Co2MnNiB2 (Fmm2) (+2.25% shear strain between [001] and [100]) was studied in MACE-MPA-0 (machine-learned potential), where its energy relative to the unstrained cell equals 1.454 meV/atom and its shear stress equals 2.343 GPa.
Within HSE06, Cu2HgSe2SiTe2 (No. 42) is found to have a calculated band gap of 0.74 eV.
Within r²SCAN, CoPtSi (No. 216) is found to have an elastic constant C44 of 63.84 GPa, a Poisson's ratio (Hill average) of 0.333, a longitudinal speed of sound in a polycrystal of 5.379 km/s, a transverse speed of sound in a polycrystal of 2.690 km/s and an elastic Debye temperature of 376.3 K.
As6B2GaIn3 (No. 156) was studied in r²SCAN-L, where its formation energy equals 0.02 eV per atom.
Within r²SCAN, Ca3PbS4 (No. 123) (at 4 GPa) is found to have a lowest optical phonon at the zone centre (negative if imaginary) of 53.67 cm⁻¹, a mean electronic relative permittivity of 6.994 and a long-wavelength refractive index (mean over directions) of 2.645.
Within HSE06, Ni2W (No. 71) is found to have a formation energy of 0.06 eV per atom.
Within HSE06, Cr4TaTi (No. 216) is found to have a density of states within about 0.2 eV of the Fermi level of 0.396 states/eV per atom.
AcCuOTe (No. 129) was studied in DD-RSH-CAM, where its calculated smallest direct gap equals 2.672 eV.